DFT results

Within r2SCAN, an ordered alloy with Te on 1 of 16 W sites in W (Im-3m) (neutral W15Te cell of symmetry Pm-3m, in tension along [100], other stresses relaxed) is found to have a strain energy (at 15% tensile strain) of 233.6 meV/atom, a strain energy (at 16.2% tensile strain) of 261.5 meV/atom and a strain energy (at 17.5% tensile strain) of 288.4 meV/atom.